{"compound": "GeO2", "space_group": "Pnma", "system": "(001) surface, 12.2 Å film", "method": "HSE", "calculated min. direct gap [eV]": 2.585, "experiment": "bulk GeO2 (rutile, P42/mnm): band gap = 4.6 eV"}
{"compound": "ZnIn₃AsSe₄", "space_group": "P1", "system": "substitutional Ge impurity at the In site (Ge_In) (site 2 of 3), 1 in 12", "method": "vdW-DF-cx", "remark": "doubtful: it includes the strain energy of another functional's geometry", "substitutional energy [eV]": 1.35}
{"compound": "thortveitite-type Sc₂Ge₂O₇", "space_group": "C2/m", "system": "substitutional W impurity at the Sc site (W_Sc), 1 in 8", "method": "HSE", "calculated maximum bandgap in the neighbourhood of the Fermi energy [eV]": 3.555, "calculated HOMO-LUMO energy gap ΔEHL [eV]": 2.310, "total spin moment per cell [μB]": 3}
{"compound": "YMnPt₆", "space_group": "P4/mmm", "method": "PBEsol+DMFT", "maximum long-time d-shell magnetic moment in the paramagnetic phase [μB]": 4.086, "instantaneous d-shell moment (maximum over sites) [μB]": 4.175}
{"compound": "rutile MgF₂", "system": "(101) surface plane, 12.8 Å film", "method": "GGA-PBEsol", "surface formation energy [J/m2]": 0.78}
{"compound": "MoPt₄", "space_group": "I4/m", "system": "(100) surface plane, 15.5 Å film", "method": "r²SCAN", "surface formation energy [J/m2]": 2.59}
{"compound": "In3Ga5Te4Se4", "space_group": "Pm", "system": "neutral In-on-Ga antisite (next to 1 Ga and 3 Se), 32-atom cell, from the pure elements", "method": "PET-MAD-S 1.6+D3(BJ) (machine-learned potential)", "E_f [eV]": -0.05}
{"compound": "Y₂Rh₂Au", "space_group": "P4/mbm", "system": "(100) surface plane, 10.7 Å film", "method": "TM", "remark": "doubtful: it includes the strain energy of another functional's geometry", "surface formation energy [J/m2]": 1.78}
{"compound": "HfZrCS", "space_group": "P6₃mc", "method": "HSE", "average DOS within approximately ±0.4 eV of the Fermi level [states/eV per atom]": 0.178}
{"compound": "AuCu2Sn3", "space_group": "R-3", "system": "(11-20) surface, 7.3 Å film", "method": "r²SCAN", "surface formation energy [J/m2]": 0.81}
{"compound": "Ca₂Nb₂O₇", "space_group": "C2/m", "system": "(110) surface plane, 5.5 Å film", "method": "HSE", "E_vac − E_VBM [eV]": 7.90}
{"compound": "Mg₂AgGaS₄", "space_group": "I4̄2m", "system": "(100) surface plane, 11.4 Å film", "method": "r²SCAN", "calculated min. direct gap [eV]": 2.034}
{"compound": "Pt₃Se₄Te₂", "space_group": "R3", "system": "substitutional As impurity at the Te site (As_Te) (site 2 of 2), 1 in 8", "method": "HSE06+D3(BJ)", "remark": "doubtful: it includes the strain energy of another functional's geometry", "substitutional energy [eV]": -0.02}
{"compound": "CaSO4", "space_group": "I41/a", "system": "neutral S vacancy, 24-atom cell", "method": "PBEsol+SOC", "total spin moment per cell [μB]": 2, "largest local spin magnetic moment μ_spin [μB]": 0.468, "magnitude of the largest atomic orbital magnetic moment [μB]": 0.007}
{"compound": "PbSi₅Ge₆", "space_group": "P3m1", "method": "DFT-LDA", "average DOS within approximately ±0.4 eV of the Fermi level [states/eV per atom]": 0.170}
{"compound": "CrRh₅", "space_group": "P6̄2m", "system": "(101̄0) surface plane, 16.0 Å film", "method": "HSE12s", "E_vac − EF [eV]": 4.15}